DFT results

| formula | space group | system | method | remark | result |
|---|---|---|---|---|---|
| tetragonal Sr₂MgRhO₆ | I4/m | neutral O vacancy (V_O) (6-fold site), vs. pure elements, 30 atoms/cell | DFT (PBEsol) | not the ground state | E_form 1.70 eV |
| monoclinic Pd₅Ag₇ | C2/m | (100) surface, 6.4 Å slab | DFT (r2SCAN) | - | surface energy 1.29 J/m^2 |
| zeta′-Au₅Sn | - | Sb substituting for Au (Sb_Au) (next to 9 Au and 3 Sn), substituted fraction x = 1/20 | hybrid DFT (HSE06) | doubtful | substitution energy 0.63 eV |
| Ni7Si | Fm-3m | - | rVV10 | doubtful: the average over energy may be far from the value at the Fermi level itself, and can even change the other way | spin polarisation near the Fermi level -37.80 % |